Computed values

A Si atom (bonded to 4 O at 1.58 to 1.69 Å; 2.3 Å from the defect's centre; 2.4 Å into the amorphous SiO2 from the interface at the N face (000-1) of GaN) at interstitial H (charge +1; 3.4 Å into the amorphous SiO2 from the interface at the N face (000-1) of GaN) in a stack of GaN capped with SiO2 on its polar surfaces was studied in r2SCAN ΔSCF on HSE06 geometries (remark: atoms' shifts narrowly missed their lab check; one small model of the interface; the frozen core made Si's shifts 12% too large in test molecules), where its core-level Si 2p binding-energy shift (relative to the mean line inside the amorphous SiO2 without the defect) equals 0.70 eV. Within r2SCAN ΔSCF on HSE06 geometries, a Si atom (bonded to 1 P at 2.29 Å and 3 Si at 2.33 to 2.36 Å; bonded to the added P; 2.5 Å into the Si from the interface) at a Si dangling bond (backed by two Si and one O) with P in place of the Si (charge 0; 1.1 Å into the Si from the interface) in a stack of SiO2/Si(001) stack (remark: atoms' shifts narrowly missed their lab check; one small model of the interface; the frozen core made Si's shifts 12% too large in test molecules) is found to have a core-level Si 2p binding-energy shift (relative to the same atom without the defect) of 0.27 eV.